First-principles data

r²SCAN+rVV10 gives the NH3/monoclinic HfO2(-111) adsorption system, bare surface (coverage 0.76 × 10¹⁴ cm⁻², molecular state) a shortest bond from adsorbate N to surface Hf of 2.35 Å, a shortest donor-H-to-acceptor distance in N-H···O hydrogen bonds from the adsorbate of 2.21 Å and a maximum change in N–H bond length upon adsorption of 0.012 Å.